Calculated properties

We ran PBEsol, harmonic on rhombohedral CaSm2Ni2 (space group R-3m) (element: Ca) and found that its PBEsol rms displacement of Ca along one axis at 298 K is 0.145 angstrom.